Simulation summary

crystal; system; theory; remark; result
amorphous form of Ga₂O₃; Ga atom (bonded to 5 O at 1.86 to 2.10 Å), defect-free, melt-quenched sample 4; HSE06 on r2SCAN geometries; "such values missed their lab check; a learned potential made the glass"; quadrupole coupling C_Q of ⁷¹Ga -21.5 MHz
non-crystalline Ga-Zn oxide of metal composition Ga:Zn = 2:1; "Ga atom (bonded to 5 O; to 4 O without the defect; 2.67 Å from the defect) at interstitial H (charge +1; as a hydroxyl; nearest metals Zn at 2.2 Å, Zn at 2.4 Å, Zn at 2.5 Å, Ga at 2.7 Å and Zn at 2.9 Å)"; DFT-r2SCAN; "such values missed their lab check; a learned potential made the glass"; "quadrupole coupling C_Q of ⁷¹Ga 14.3 MHz; field-gradient asymmetry η 0.49"
amorphous 1:1:2 indium-gallium-zinc oxide; "Ga atom (bonded to 4 O; 3.13 Å from the defect) at interstitial H (charge -1; as H on metal; nearest metals Zn at 1.7 Å, In at 1.9 Å, Zn at 2.3 Å, Zn at 2.9 Å and Ga at 3.1 Å)"; HSE06 on r2SCAN geometries; "such values missed their lab check; a learned potential made the glass; usually not the lowest form at this charge; includes a lasting rearrangement of the glass"; quadrupole coupling C_Q of ⁷¹Ga 16.9 MHz
non-crystalline Ga-Zn oxide of metal composition Ga:Zn = 1:5; "Ga atom (bonded to 5 O; to 4 O without the defect; 3.64 Å from the defect) at an O vacancy holding one H (charge -1; as H on metal; the missing O was bonded to 2 Ga and 1 Zn; nearest metals Ga at 1.7 Å, Zn at 1.8 Å, Ga at 2.5 Å, Zn at 3.1 Å and Zn at 3.3 Å)"; LAK on r2SCAN geometries; "such values missed their lab check; a learned potential made the glass; metals trap two of the electrons, and in HSE06 such forms are almost never as stable as charge +1"; quadrupole coupling C_Q of ⁷¹Ga -26.6 MHz
non-crystalline In-Ga oxide of metal composition In:Ga = 1:1; "Ga atom (bonded to 5 O; 3.29 Å from the defect) at interstitial H (charge +1; as a hydroxyl; nearest metals Ga at 2.4 Å, In at 2.6 Å, Ga at 2.9 Å, In at 3.0 Å and In at 3.2 Å)"; LAK on r2SCAN geometries; "such values missed their lab check; a learned potential made the glass"; quadrupole coupling C_Q of ⁷¹Ga -19.8 MHz
amorphous 3:2:1 indium-gallium-zinc oxide; Ga atom (bonded to 4 O at 1.83 to 1.96 Å), defect-free, melt-quenched sample 1; HSE06 on r2SCAN geometries; "such values missed their lab check; a learned potential made the glass"; quadrupole coupling C_Q of ⁷¹Ga -25.5 MHz
amorphous 4:2:3 indium-gallium-zinc oxide; "Ga atom (bonded to 4 O; 2.62 Å from the defect) at interstitial H (charge +1; as a hydroxyl; nearest metals Zn at 2.5 Å, In at 2.6 Å, Ga at 2.6 Å, In at 3.3 Å and Ga at 3.4 Å)"; DFT-r2SCAN; "such values missed their lab check; a learned potential made the glass; includes a lasting rearrangement of the glass"; "quadrupole coupling C_Q of ⁷¹Ga 18.9 MHz; field-gradient asymmetry η 0.34"
amorphous 1:3:2 indium-gallium-zinc oxide; "Ga atom (bonded to 4 O; 3.21 Å from the defect) at interstitial H (charge -1; as H on metal; nearest metals Zn at 1.8 Å, In at 1.9 Å, Ga at 2.7 Å, In at 3.2 Å and Ga at 3.2 Å)"; LAK on r2SCAN geometries; "such values missed their lab check; a learned potential made the glass; usually not the lowest form at this charge"; quadrupole coupling C_Q of ⁷¹Ga -16.2 MHz